* adsorption structure of MoO2Cl2 on bare, non-hydroxylated β-Ga2O3(010), adsorbed as the whole molecule, 0.73 per square nanometre: ωB97M-V//r²SCAN+rVV10 (remark: not checked against measurements; the surface is metastable, as it has a lower form; at best metastable, as a reacted form is lower in r2SCAN+rVV10) adsorption energy (negative if bound) -3.24 eV
* clean (110) surface of molybdenum, reaction MoOCl4 → MoOCl3* + Cl* at a full inhibitor layer of pyridine (bound by pyridine → C5H4N* + ½ H2; 4.6 per nm²), 1.54 nm² supercell, gas pressure 10 Pa: transition-state theory on r²SCAN+rVV10 (remark: not checked against measurements; a higher saddle may lie on the way; each molecule is taken to wait as the bound ion; from a constrained structure, not a true saddle; the adsorbed precursor is ionized, so this holds only at about one per cell; the top may be a constrained point on the way into the layer; with estimated vibrations) Arrhenius activation energy at 400 °C, relative to the adsorbed state 1.94 eV, log10(A / s⁻¹) for the reaction from the adsorbed state at 400 °C 12.2, log10 of the rate constant from the adsorbed state in s⁻¹ at 400 °C -2.3, log10 of the one-way (forward) rate per site in s⁻¹ at 400 °C, with no reverse reaction -2.3